DFT results

We ran ωB97M-V/SMD//B3LYP-D4 on Si–C bond cleavage by aqueous HF2⁻ in the low-k organosilicate cluster model Si(OH)2F-CH3 (microsolvated by 3 extra waters, 1 mol/L etchant, associative route, not the most favorable path found) (remark: this method missed its lab check) and found that its free energy of activation ΔG_act (25 °C, max. rise from reactants or any prior minimum) is 143.0 kJ mol⁻¹.
We ran ωB97M-V/C-PCM//B3LYP-D4 on the aqueous cleavage of the Sn-O bond of Sn(OH)3-OIn(OH)2(H2O) (a cluster model of an oxide of In, Ga, Zn or Sn, such as IGZO or ITO) by H3PO4 (3 further explicit waters, etchant at 1 mol/L, an alternative to the lowest path found, a path on which the metal first binds the new group) (remark: this method missed its lab check; the metal has fewer neighbors than in many solids, so may react far more easily than its film; the metal may hold too few waters; ωB97M-V's barriers on metals are below measured ones; forms with a further bridge, which can be much lower, were left out) and found that its free energy of activation ΔG_act (25 °C, max. rise from reactants or any prior minimum) is 94.8 kJ mol⁻¹.
When the breaking of the silicon–silicon bond in SiH(GeH3)(SiH3)-SiH3 (a molecular model of SiGe) by the F⁻ ion in water (3 additional explicit H₂O, etchant at 1 mol L⁻¹, associative reaction path) is calculated with r²SCAN-D4/SMD//B3LYP-D4 (remark: this method missed its lab check), the free energy of activation ΔG_act (25 °C, max. rise from reactants or any prior minimum) is 112.2 kJ mol⁻¹ and the per-bond log10 TST rate (rate in s⁻¹) for 1 M etchant at T = 25 °C is -6.9.
We ran ωB97M-V/SMD//B3LYP-D4 on HF2⁻-mediated Ge–O bond scission in the GeO2 model cluster GeCl3-OGeH3 in water (3 additional explicit H₂O, etchant at 1 mol L⁻¹, associative reaction path) (remark: this method missed its lab check; rough, as its top isn't a saddle) and found that its free energy of activation ΔG_act (25 °C, max. rise from reactants or any prior minimum) is 39.1 kJ mol⁻¹, its per-bond log10 TST rate (rate in s⁻¹) for 1 M etchant at T = 25 °C is 5.9 and its common logarithm of the per-bond second-order rate constant k_2 in L mol⁻¹ s⁻¹ (Eyring theory, 25 °C, infinite dilution) is 5.9.
We ran PBE0-D3(BJ)/SMD//B3LYP-D4 on HCl attack on a GeH2(SiH3)-SiH3 cluster representing SiGe with Ge–Si bond rupture in aqueous medium (adduct-free direct pathway, 1 M etchant as a preformed complex, 3 added explicit waters) (remark: this method missed its lab check; ωB97M-V's barriers for Ge and SiGe are far above those from measured etch rates) and found that its free energy of activation ΔG_act (25 °C, max. rise from reactants or any prior minimum) is 151.7 kJ mol⁻¹ and its log10 of the reaction rate per bond in 1/s from the Eyring equation at 25 °C with the preassociated etchant complex at 1 M is -13.8.
We ran LC-ωPBE-D3(BJ)/SMD//B3LYP-D4 on rupture of the Ga–O linkage of Ga(OH)2(H2O)-OGa(OH)2(H2O) (a molecular model of Ga2O3) in water on attack by HO2⁻ (whose O–O linkage stays intact) (3 additional explicit waters, etchant concentration 1 mol L⁻¹, via initial coordination of the entering ligand to the metal, not the lowest route located) (remark: this method missed its lab check; the metal has fewer neighbors than in many solids, so may react far more easily than its film; the metal may hold too few waters; ωB97M-V's barriers on metals are below measured ones; forms with a further bridge, which can be much lower, were left out) and found that its free energy of activation ΔG_act (25 °C, max. rise from reactants or any prior minimum) is 48.4 kJ mol⁻¹.
When the aqueous cleavage of the Si-O bond of Si(OSi(OH)3)F2-OSi(OH)3 (a cluster model of SiO2) by H3PO4 (3 additional explicit H₂O, etchant at 1 mol L⁻¹, associative reaction path) is calculated with PBE0-D3(BJ)/SMD//B3LYP-D4 (remark: this method missed its lab check), the free energy of activation ΔG_act (25 °C, max. rise from reactants or any prior minimum) is 41.7 kJ mol⁻¹ and the per-bond log10 TST rate (rate in s⁻¹) for 1 M etchant at T = 25 °C is 5.5.
When the aqueous cleavage of the Si-O bond of Si(OSiH3)(OH)F-OSiH3 (a cluster model of SiO2) by F⁻ (3 further explicit waters, etchant at 1 mol/L, associative path) is calculated with r²SCAN-D4/SMD//B3LYP-D4 (remark: this method missed its lab check), the free energy of activation ΔG_act (25 °C, max. rise from reactants or any prior minimum) is 57.3 kJ mol⁻¹ and the per-bond log10 TST rate (rate in s⁻¹) for 1 M etchant at T = 25 °C is 2.8.
We ran LC-ωPBE-D3(BJ)/SMD//B3LYP-D4 on the aqueous cleavage of the Si-N bond of Si(NHSiH3)2(OH)-NHSiH3 (a cluster model of silicon nitride) by HCl (3 further explicit waters, etchant at 1 mol/L, its parts already together, an alternative to the lowest path found, direct path with no adduct) (remark: this method missed its lab check; ωB97M-V's Si-N barriers are far below those from measured etch rates) and found that its free energy of activation ΔG_act (25 °C, max. rise from reactants or any prior minimum) is 50.1 kJ mol⁻¹.
When the aqueous cleavage of the Si-N bond of SiF-NH at a corner of the cage Si4(NH)6, whose other corners bear H (a cluster model of silicon nitride) by acid hydrolysis with H3O⁺ (3 additional explicit H₂O, etchant at 1 mol L⁻¹, associative reaction path) is calculated with LC-ωPBE-D3(BJ)/SMD//B3LYP-D4 (remark: this method missed its lab check; ωB97M-V's Si-N barriers are far below those from measured etch rates), the free energy of activation ΔG_act (25 °C, max. rise from reactants or any prior minimum) is 18.1 kJ mol⁻¹ and the per-bond log10 TST rate (rate in s⁻¹) for 1 M etchant at T = 25 °C is 9.6.
When OH⁻-mediated Si–O bond scission in the SiO2 model cluster Si(OH)3-OSi(OH)3 in water (2 additional explicit H₂O, etchant at 1 mol L⁻¹, associative reaction path) is calculated with r²SCAN-D4/SMD//B3LYP-D4 (remark: this method missed its lab check), the free energy of activation ΔG_act (25 °C, max. rise from reactants or any prior minimum) is 47.2 kJ mol⁻¹ and the per-bond log10 TST rate (rate in s⁻¹) for 1 M etchant at T = 25 °C is 4.5.
We ran ωB97M-V/C-PCM//B3LYP-D4 on the oxidation of the silicon–hydrogen bond of Si(OH)2F-H with H2O2 in aqueous medium (extra explicit H2O: 3, etchant: 1 mol/L, reaction type: multistep oxidation) (remark: this method missed its lab check) and found that its free energy of activation ΔG_act (25 °C, max. rise from reactants or any prior minimum) is 105.9 kJ mol⁻¹ and its per-bond log10 TST rate (rate in s⁻¹) for 1 M etchant at T = 25 °C is -5.8.
When the aqueous cleavage of the W-O bond of WO2(OH)-OWO2OH (a cluster model of WO3) by H2SO4 (3 further explicit waters, etchant at 1 mol/L, its parts already together, an alternative to the lowest path found, a path on which the metal first binds the new group) is calculated with PBE0-D3(BJ)/SMD//B3LYP-D4 (remark: this method missed its lab check; rough, as a constrained structure stands in for a saddle; the metal has fewer neighbors than in many solids, so may react far more easily than its film; the metal may hold too few waters; ωB97M-V's barriers on metals are below measured ones; forms with a further bridge, which can be much lower, were left out), the free energy of activation ΔG_act (25 °C, max. rise from reactants or any prior minimum) is 47.9 kJ mol⁻¹.
We ran PBE0-D3(BJ)/SMD//B3LYP-D4 on the Si–N bond-breaking reaction between OH⁻ and a cluster mimicking silicon nitride (Si(NH2)F2-N(SiH3)2) under aqueous conditions (3 additional explicit H₂O, etchant at 1 mol L⁻¹, associative reaction path) (remark: this method missed its lab check; ωB97M-V's Si-N barriers are far below those from measured etch rates) and found that its free energy of activation ΔG_act (25 °C, max. rise from reactants or any prior minimum) is 60.2 kJ mol⁻¹ and its per-bond log10 TST rate (rate in s⁻¹) for 1 M etchant at T = 25 °C is 2.2.
When the aqueous cleavage of the Si-Si bond of Si(SiH3)(OH)2-SiH3 (a cluster model of silicon) by NH2O⁻ (3 further explicit waters, etchant at 1 mol/L, associative path) is calculated with PBE0-D3(BJ)/SMD//B3LYP-D4 (remark: this method missed its lab check), the free energy of activation ΔG_act (25 °C, max. rise from reactants or any prior minimum) is 39.4 kJ mol⁻¹ and the per-bond log10 TST rate (rate in s⁻¹) for 1 M etchant at T = 25 °C is 5.9.
We ran LC-ωPBE-D3(BJ)/SMD//B3LYP-D4 on the aqueous cleavage of the Si-O bond of Si(OSiH3)2(CH3)-OSiH3 (a cluster model of a low-k organosilicate) by H3PO4 (3 further explicit waters, etchant at 1 mol/L, associative path) (remark: this method missed its lab check) and found that its free energy of activation ΔG_act (25 °C, max. rise from reactants or any prior minimum) is 86.3 kJ mol⁻¹ and its per-bond log10 TST rate (rate in s⁻¹) for 1 M etchant at T = 25 °C is -2.3.